DFT results

formula  space group  case  lab value  functional  remark  ΔHf [eV atom⁻¹]
Sn2GePb7  Imm2, no. 44  -  -  r2SCAN  -  0.17
WNbS4  P-6m2, no. 187  -  -  SCAN  doubtful: it includes the strain energy of another functional's geometry  -0.97
MgCd2S3  I-4m2, no. 119  -  -  PBE  -  -0.89
Mg2ZnO3  C2/m  C2/m order with 50% unlike pairs  -  MACE-MPA-0 (machine-learned potential)  -  -2.37
CuBiTe2  R3m, no. 160  -  CuBiTe2 (phase not stated): formation enthalpy = -61.3 kJ/mol (298 K, EMF)  PET-OMat-S (machine-learned potential)  -  0.00
CuAsSe2  P-4m2, no. 115  -  CuAsSe2 (phase not stated): formation enthalpy = -0.191 eV/atom (298 K, EMF)  PBEsol  -  0.00
AgMg4As3  P-6m2, no. 187  -  -  PET-OMAD-S (machine-learned potential)  -  -0.21
ordered PbZr0.5Ti0.5O3  I4/m, no. 87  -  -  PBEsol  -  -2.46
TaRu3  Pm-3m, no. 221  -  -  vdW-DF2  -  -0.20
ordered AlSe0.75S0.25  P3m1, no. 156  -  -  r2SCAN+D3(BJ)  -  -0.86
TlI3  I4/mmm, no. 139  -  -  PBE+D3(BJ)  -  -0.55
C54 TiGe2  Fddd, no. 70  -  -  PBE  -  -0.42
PtNiGeSi  Pmc21, no. 26  -  -  PBE  -  -0.46
VTaO2Se2  Cmmm  -  -  PBEsol  -  -1.52
Al4GeO8  C2/m, no. 12  -  -  LDA  -  -3.03
ZrVCSn  Pmm2, no. 25  -  -  PET-MAD-S 1.6 (machine-learned potential)  -  0.59
ordered Ga0.125Al0.875P  R3m, no. 160  -  -  PBE  doubtful: it includes the strain energy of another functional's geometry  -0.61
Hf2CSi  Pmmn, no. 59  -  -  PET-OMAD-S (machine-learned potential)  -  -0.71
Ca3HfTi2O9  P-3m1, no. 164  -  -  PBEsol  -  -3.26
ordered CdHf0.5Zr0.5O3  Fm-3m, no. 225  -  -  PBE  -  -2.15
InGa4AlN6  Cm, no. 8  -  -  revPBE  doubtful: it includes the strain energy of another functional's geometry  -0.47
BiIn3O6  R3  -  -  SevenNet-0 (machine-learned potential)  -  -1.49
Rb2HgF4  I4/mmm, no. 139  -  -  LDA  -  -2.35
Ba4ScNbSe8  C2/m, no. 12  -  -  PBE  -  -1.62
tetragonal PbTiO3  -  -  formation enthalpy = -286.5 kcal/mol (distorted CaTiO3 type, 298 K)  PBEsol  -  -2.42
ordered GaSe0.5S0.5  P-6m2, no. 187  -  -  PET-OMat-S+D3(BJ) (machine-learned potential)  -  -0.63
ordered W0.5Mo0.5O3  Pmm2, no. 25  -  -  PBE  -  -2.05
NbPtTe4  P2/m, no. 10  -  -  PBE  doubtful: it includes the strain energy of another functional's geometry  -0.33
Cr3SiP  P-421m, no. 113  -  -  MACE-MPA-0 (machine-learned potential)  -  0.10
KBiTi2O6  Fm-3m, no. 225  -  -  PBE  -  -2.32
HfZrMoSe6  -  ultrathin sheet  -  PBE  -  -0.98
ordered In0.5Al1.5O3  R3, no. 146  -  -  SevenNet-l3i5+D3(BJ) (machine-learned potential)  -  -2.69